Computed values

compound & space group & method & calculated energy band gap [eV] \\
\hline
LaKF$_{4}$ & P4/mmm, no. 123 & r2SCANh & 8.62 \\
NiMnCr2O6 & R3 & GGA-PBE & 0.39 \\